Computed values

| Crystal | Space group | Theory | Result |
|---|---|---|---|
| orthorhombic intermetallic PdCu₆Au₅ | Immm | r2SCAN | V/N 14.3 A^3/atom |
| monoclinic Tl₂Cu(CO₃)₂ | P2₁/c | r2SCAN | B/G 1.73; longitudinal speed of sound 2.77 km/s; transverse sound velocity 1.58 km/s; average sound speed v_avg 1.76 km/s; θ_Debye 215 K; amorphous limit of the lattice thermal conductivity 0.56 W m⁻¹ K⁻¹ |
| hexagonal Zr₂Rh₃Ge (zirconium rhodium germanide) | P6₃/mmc | r2SCAN | ρλ figure of merit along the worst transport axis 22.8 ×10⁻¹⁶ Ω m² |
| monoclinic K₃PaSn₂S₆ (potassium protactinium tin sulfide) | C2/m | r2SCAN+rVV10 | computed Eg^dir 1.30 eV; computed Eg^SOC 1.12 eV |
| orthorhombic BaSrY₄O₈ (barium strontium yttrium oxide) | Pmc2₁ | r2SCAN | computed Eg^dir 4.00 eV |
| tetragonal intermetallic La₂Pd₃AgZn₄ | P4̄m2 | r2SCAN | single-crystal elastic constant C11 108 GPa; single-crystal elastic constant C12 74.4 GPa; single-crystal elastic constant C13 92.2 GPa; single-crystal elastic constant C33 111 GPa; single-crystal elastic constant C44 25.1 GPa; single-crystal elastic constant C66 11.3 GPa |
| orthorhombic intermetallic MgInGa₁₄ | Amm2 | r2SCAN | absorptive part of the interband relative permittivity at 3 eV 7.2; absorptive part of the interband relative permittivity at 5 eV 1.7 |
| RbTlCaBr6 | P-31c | r2SCAN+rVV10 | formation energy per atom -1.46 eV atom⁻¹ |
| tetragonal intermetallic AgGa₁₄Al | P4/mmm | r2SCAN | average net Bader charge per Ag atom -0.20 e; average net Bader charge per Ga atom -0.03 e; average net Bader charge per Al atom 0.65 e |
| orthorhombic NbIrGe (niobium iridium germanide) | Pnma | r2SCAN | formation energy per atom -0.59 eV atom⁻¹ |
| tetragonal intermetallic SrScBi | I4/mmm | r2SCAN+rVV10 | lightness (L*) 67; CIE a* -5; b* value -6; C* (CIELAB color) 8 |
| hexagonal intermetallic Ba₃PtIn₃Sn₂ | P6̄2m | r2SCAN | Fermi-level density of states g(EF) in the presence of SOC 0.55 per eV per atom |